First-principles data

* Na4LiF5 (C2/m): DD-r²SCANH difference between the lowest direct and fundamental band gaps (E_dir − Eg) in DD-r2SCANH 0.00 eV
* InBiBa₂Se₅ (Cmc2₁): r²SCAN+rVV10 ρ_calc 6.04 g cm⁻³, formation energy ΔEcp relative to the most competing phases -24 meV per atom, atomization energy per atom 4.03 eV per atom; vs observed: density = 6.049 g/cm³ (single crystal, 293 K, X-ray density, single-crystal X-ray diffraction)